- barium platinum palladium germanide (Ba2Pt3PdGe4) in P-4m2, neutral vacancy on the Pt sublattice (4-fold site), supercell size: 30 atoms, reference: pure elements: DFT (LDA) (remark: doubtful: it includes the strain energy of another functional's geometry) E_f 1.62 eV
- ordered YIn0.5Al0.5N2 in Pm, neutral vacancy on the In sublattice, supercell size: 32 atoms, reference: pure elements: vdW-DF (remark: doubtful: it includes the strain energy of another functional's geometry) E_f 4.53 eV
- SnGeSi14 in R3m, neutral Si vacancy (site 14 of 14), 48-atom cell, from the pure elements: PET-OMat-S (machine-learned potential) E_f 0.95 eV
- Sc5SiTe5 in P-1, neutral antisite Sc on the Te sublattice (site 1 of 3), supercell size: 33 atoms, reference: pure elements: DFT (PBEsol) E_f 2.09 eV
- YCaSeS in R3m, neutral vacancy on the Se sublattice, supercell size: 28 atoms, reference: pure elements: DFT (LDA) (remark: doubtful: it includes the strain energy of another functional's geometry) E_f 4.65 eV
- palladium bismuth sulfide (Pd3Bi2S2) in I2_13, neutral vacancy on the Pd sublattice, supercell size: 28 atoms, reference: pure elements: DFT (LDA) (remark: doubtful: it includes the strain energy of another functional's geometry) E_f 1.39 eV
- CaMg5Se6 in C2/m, neutral Mg vacancy (site 1 of 3), 36-atom cell, from the pure elements: DFT (PBEsol) E_f 4.50 eV
- MgB2F8 in C2/m, neutral F vacancy (site 1 of 3), 33-atom cell, from the pure elements: r2SCAN+D3(BJ) E_f 6.83 eV
- HfZr6In intermetallic in P-6m2, neutral vacancy on the Zr sublattice (site 2 of 2), supercell size: 24 atoms, reference: pure elements: PET-OMAD-S (machine-learned potential) E_f 2.26 eV
- GaSc4C2Sb in P-6m2, neutral vacancy on the C sublattice, supercell size: 32 atoms, reference: pure elements: hybrid DFT (HSE06) (remark: doubtful: it includes the strain energy of another functional's geometry) E_f 1.94 eV
- ordered YTe0.5Se0.5 in P6_3/mmc, neutral Y self-interstitial, supercell size: 32 atoms, reference: pure elements: SG4 (remark: doubtful: it includes the strain energy of another functional's geometry) E_f 3.36 eV
- Mn3Co4Al intermetallic in I4/mmm, neutral antisite Co on the Al sublattice, supercell size: 32 atoms, reference: pure elements: DFT (r2SCAN) E_f 0.85 eV
- hafnium zirconium niobium nitride (Hf2ZrNbN4) in Pmm2, neutral vacancy on the N sublattice (site 4 of 4), supercell size: 32 atoms, reference: pure elements: r2SCAN+SOC (remark: doubtful: it includes the strain energy of another functional's geometry) E_f 3.69 eV
- ordered Hf0.25Ti0.75O2 in Cm, neutral vacancy on the O sublattice (site 5 of 8), supercell size: 36 atoms, reference: pure elements: DFT (r2SCAN) (remark: doubtful) E_f 6.20 eV
- ordered In0.375Ga0.625Se0.75S0.25 in P3m1, neutral interstitial Li atom, supercell size: 48 atoms, reference: pure elements: optB88-vdW (remark: doubtful: it includes the strain energy of another functional's geometry) E_f -0.52 eV
- tantalum niobium molybdenum sulfide (TaNb2MoS8) in Pmm2, neutral Nb self-interstitial, supercell size: 24 atoms, reference: pure elements: r2SCAN+SOC (remark: doubtful: it includes the strain energy of another functional's geometry) E_f -2.37 eV
- ordered Hf0.25Zr0.5Ti0.25S2, neutral vacancy on the S sublattice (site 1 of 8) in a sheet, supercell size: 36 atoms, reference: pure elements: DFT (PBEsol) E_f 2.55 eV
- ZnBiInS4 in Imma, neutral S vacancy (next to 1 Bi, 2 In and 1 Zn), 28-atom cell, from the pure elements: DFT (r2SCAN) E_f 1.96 eV
- SnSi3C2Ge2 in C2, neutral Si vacancy (site 2 of 2), 32-atom cell, from the pure elements: PET-OMat-S (machine-learned potential) E_f 2.67 eV
- Cu3Zn intermetallic in C2/m, neutral vacancy on the Zn sublattice, zinc-rich, 32 atoms/cell: PET-OMAD-S (machine-learned potential) E_f 1.57 eV
- tantalum manganese boride (TaMnB4) in P6/mmm, neutral antisite B on the Mn sublattice, supercell size: 48 atoms, reference: pure elements: r2SCAN+rVV10 E_f 4.30 eV
- iron gallium germanide (Fe14GaGe) in Cmmm, neutral vacancy on the Fe sublattice (site 2 of 6), supercell size: 32 atoms, reference: pure elements: PET-OMat-S (machine-learned potential) E_f 2.13 eV
- scandium hafnium antimonide (ScHfSb) in P4/nmm, neutral Sc self-interstitial, supercell size: 24 atoms, reference: pure elements: AM05 (remark: doubtful: it includes the strain energy of another functional's geometry) E_f 2.59 eV
- YPdTl intermetallic in P31m, neutral antisite Pd on the Tl sublattice, supercell size: 27 atoms, reference: pure elements: r2SCAN+SOC (remark: doubtful: it includes the strain energy of another functional's geometry) E_f 0.00 eV